Simulation summary

transition-state theory on rev-vdW-DF2//r2SCAN+rVV10 run on amorphous SiO2 surface with an OH density of 4.1 nm⁻², MoO2Cl2 adsorbed on a full inhibitor layer of pivalic acid (bound by tBuCOOH + OH* → C5H9O2* + H2O; 2.8 per nm²), 1.45 nm² slab cell, gas phase at 10 Pa (remark: not checked against measurements; one patch of a glass that a learned potential made; the slab has a lower form; with estimated vibrations) finished: log10 of the equilibrium fractional coverage by the intact molecule, ignoring reactions (400 °C) = -10.0
transition-state theory on optB88-vdW//r2SCAN+rVV10 run on bare Ru(0001) surface, bis(cyclopentadienyl)ruthenium adsorbed, 1.01 nm² slab cell, gas phase at 10 Pa (remark: not checked against measurements; crowded by its periodic images; the adsorbed molecule has a nearly broken bond) finished: log10 of the equilibrium fractional coverage by the intact molecule, ignoring reactions (250 °C) = 0.0
transition-state theory on ωB97M-V//r2SCAN+rVV10 run on a-Si3N4 with an areal density of 4.3 per nm² for NH2 and 4.3 per nm² for NH, tetrakis(dimethylamido)titanium adsorbed on a full inhibitor layer of acetic acid (bound by AcOH + NH2* → C2H3O2* + NH3; 4.3 per nm²), less one molecule per cell,, 1.16 nm² slab cell, gas phase at 10 Pa (remark: not checked against measurements; one patch of a glass that a learned potential made; the slab has a lower form; with estimated vibrations) finished: log10 of the equilibrium fractional coverage by the intact molecule, ignoring reactions (250 °C) = -6.1
transition-state theory on r2SCAN+rVV10 run on bare Cu(111) surface, tetrakis(dimethylamido)hafnium adsorbed on a full inhibitor layer of hexafluoroacetylacetone (enol) (bound by Hhfac → C5HO2F6* + ½ H2; 2.7 per nm²), less one molecule per cell,, 1.48 nm² slab cell, gas phase at 10 Pa (remark: not checked against measurements; the inhibitors move aside, over an unknown barrier; with estimated vibrations) finished: log10 of the equilibrium fractional coverage by the intact molecule, ignoring reactions (250 °C) = -4.8
transition-state theory on rev-vdW-DF2//r2SCAN+rVV10 run on bare W(110) surface, TaCl5 adsorbed, 1.13 nm² slab cell, gas phase at 10 Pa (remark: this method missed its lab check on desorption) finished: log10 of the equilibrium fractional coverage by the intact molecule, ignoring reactions (250 °C) = 0.0
transition-state theory on optB88-vdW//r2SCAN+rVV10 run on bare Mo(110) surface, Mo(CO)6 adsorbed on a full inhibitor layer of benzenethiol (bound by PhSH → C6H5* + S* + ½ H2; 2.0 per nm²), 1.54 nm² slab cell, gas phase at 10 Pa (remark: not checked against measurements; with estimated vibrations) finished: log10 of the equilibrium fractional coverage by the intact molecule, ignoring reactions (250 °C) = -7.7
transition-state theory on optB88-vdW//r2SCAN+rVV10 run on bare (100) face of TiN, bis(cyclopentadienyl)dihydridomolybdenum adsorbed on a full inhibitor layer of aniline (bound by aniline → C6H6N* + ½ H2; 4.5 per nm²), 1.78 nm² slab cell, gas phase at 10 Pa (remark: not checked against measurements; its electronic state is in doubt; with estimated vibrations) finished: log10 of the equilibrium fractional coverage by the intact molecule, ignoring reactions (250 °C) = -7.7
transition-state theory on rev-vdW-DF2//r2SCAN+rVV10 run on amorphous Al2O3 with 7.2 OH per nm², MoO2Cl2 adsorbed on a full inhibitor layer of butyl(dimethylamino)dimethylsilane (bound by SiMe2(nBu)(NMe2) + H* → SiC6H15* + C2H7N; 2.7 per nm²), 1.11 nm² cell, gas at 10 Pa (remark: not checked against measurements; one patch of a glass that a learned potential made; the slab has a lower form; with estimated vibrations) finished: log10 of the equilibrium fractional coverage by the intact molecule, ignoring reactions (400 °C) = -10.6